Simulation summary

compound  symmetry  system  functional  remark  result
gaseous TiF2(NH2)  -  name: amidodifluorotitanium  ωB97M-V without VV10//ωB97X-D3(BJ)  not checked against measurements  mean static electronic polarizability volume α′ 6.51 Å3
tetragonal titanium trialuminide  #139  vacancy-mediated Ni diffusion, occupying the Al lattice site, associated with a missing Al atom  optB86b-vdW on r2SCAN geometries  not checked against measurements; activation energies built on it missed their lab check  barrier to migration parallel to the (001) plane 1.34 eV; upper bound on the migration barrier for three-dimensional diffusion 1.56 eV; highest saddle-point energy for solute jumps, relative to the most stable solute–vacancy pair 1.34 eV
atomic S adsorbed on bare cubic TaN(100), distorted  -  coverage 0.65 per nm²  RPBE  the thin slab distorts; the surface is metastable, as it has a lower form  minimum S-Ta distance between adsorbate S and surface Ta 2.19 Å
hydroxylated rutile SnO2(110) with 4.7 terminal OH and 4.7 bridging OH per nm²  -  reaction O-H* + SiMe3(NMe2) → O-SiMe3* + HNMe2 (first ligand exchange), 1.29 nm² slab cell  r2SCAN+rVV10  this method missed its lab check on barriers; a barrierless path may exist; a higher saddle may lie on the way; a lower path may exist; sensitive to the slab's thickness; the saddle covers only a later part of the step  activation barrier from the start of the path 0.67 eV; TS energy vs. separated reactants -0.13 eV; reverse reaction barrier relative to the adsorbed product state 0.80 eV; overall activation energy, largest rise from any state to a later one, with desorption included 0.67 eV
amorphous InGaZnO4 (cooled at 270 K/ps)  -  Zn atom (bonded to 4 O; 2.81 Å from the defect) at an O vacancy (charge +2; the missing O was bonded to 2 In and 1 Ga; nearest metals In at 2.6 Å, In at 2.6 Å, Zn at 2.8 Å, In at 2.9 Å and Ga at 3.1 Å)  r²SCAN  not checked against measurements; a learned potential made the glass; without the cell's charged background, about 0.2 eV higher per unit of positive charge; with the core hole its sign may differ  initial-state contribution to the Zn 1s binding energy shift from the average over Zn atoms in the defect-free film 0.33 eV; Zn 1s binding energy shift in the initial-state approximation, relative to the same atom without the defect 0.27 eV
Ta at the Σ13 (31-40) symmetric tilt grain boundary about [0001] in hcp Ru  -  Ru-site substitution, d = 0.7 Å from the GB plane, GB area per solute 0.83 nm²  r²SCAN  this method missed its lab check  dopant or impurity segregation energy, bulk Ru substitutional site as zero (negative if trapped) -0.48 eV
OH-terminated disordered RuO2 layer on Ru(0001) at 3.8 OH/nm², modelling native ruthenium oxide  -  reaction Ru(tmm)(CO)3 → Ru(tmm)(CO)2* + CO (Ru(tmm)(CO)3 = tricarbonyl(trimethylenemethane)ruthenium) at a full inhibitor layer of acetic acid (bound by AcOH + OH* → C2H3O2* + H2O; 3.8 per nm²), supercell area 1.57 nm², p_gas = 10 Pa  transition-state theory on r2SCAN+rVV10  not checked against measurements; from a constrained structure, not a true saddle; one patch of a glass that a learned potential made; the true top may be higher; with estimated vibrations  activation energy for reaction out of the adsorbed state from the Arrhenius equation at 250 °C 1.54 eV; log10(ν / s⁻¹) of the reaction out of the adsorbed state at 250 °C 12.4; base-10 logarithm of the unimolecular rate constant from the adsorbed state in s⁻¹ at 250 °C -2.4; base-10 logarithm of the reactive sticking coefficient, 250 °C -12.7
surface-bound WI2 on silicon-terminated tetragonal WSi2(112)  -  -  optB88-vdW//rev-vdW-DF2  the same calculation in rev-vdW-DF2 missed its lab check; some starts fell apart, so it may be short-lived  E_form (ref. W(s), HI(g), H2(g)) -2.79 eV
SiO2(101) (α-cristobalite, 4.9 single silanols/nm²)  -  band of the Si-O stretch of OH bonded to Ga and Si (mixed with the motion of the slab's own bonds; one mode per cell) at the reacting site after the step O-H* + GaMe3 → O-GaMe2* + CH4, lateral cell size 1.6 nm²  PBEsol  such values missed their lab check in r2SCAN+rVV10; the product may have lower forms  band position (harmonic approximation) 844 cm^-1
iridium (111) surface, bare before adsorption, with 3.9 × 10¹⁴ S atoms/cm² adsorbed  -  removal of one surface atom as Ir(g), lateral cell area of 0.76 nm²  r2SCAN+rVV10  not checked against measurements; an upper bound  energy required for removal at the least strongly held site found, any ligands being taken from the surface 9.46 eV
bare alpha-Al2O3 (0001)  -  Se atom (in HSe; bonded to H, and to Al of the surface) of reacted H2Se (split into HSe (on Al) and H (on O)), coverage 0.73 × 10¹⁴ cm⁻²  HSE06 ΔSCF on r2SCAN+rVV10 geometries  not checked against measurements; other products may be lower  ΔBE(Se 3d5/2) vs. gas-phase H2Se (reference Se bonded to 2 H) -3.04 eV
unsupported 8-cation-layer (101) slab cleaved from ferroelectric o-ZrO2 (Pca21)  -  c-axis polarization, per 37 Å² cell: 1 extra NH2⁻ on the positive side, 1 extra H⁺ on the negative side  LDA on r2SCAN+rVV10 geometries  not checked against measurements  surface energy γ (mean of both faces, relative to the crystal and free NH3 at 0 K) 1.4 J/m^2; E_form from bulk monoclinic P21/c and free molecular NH3 at 0 K 458.6 meV per cation; total energy of the corresponding bulk phase relative to the bulk m-phase (P21/c) 40.1 meV per cation; E_ads per charge pair put on the faces of the bare film by taking up NH3 (negative if favourable) -2.667 eV